DFT results

hafnium dioxide, diffusion of hafnium-site zirconium via hafnium vacancies, monoclinic, q=-4
functional: RPA+ on r2SCAN's orbitals
remark: this method missed its lab check
migration energy along the [0 0 1] direction: 3.21 eV